In₂PAs/AlGa₃Sb₄ (cation first, ε = +0% in AlGa₃Sb₄)
functional: r²SCAN
remark: positive if it keeps its carrier in the second material
valence band discontinuity: 0.490 eV
conduction band offset (CBO): -0.721 eV